CaMgPt2Al2 (P-3m1) was studied in MS-B86bl (remark: doubtful: it includes the strain energy of another functional's geometry), where its E_form equals -0.88 eV atom⁻¹.
Within SevenNet-l3i5 (machine-learned potential), VNbCSn (P-6m2) is found to have an E_form of -0.42 eV atom⁻¹.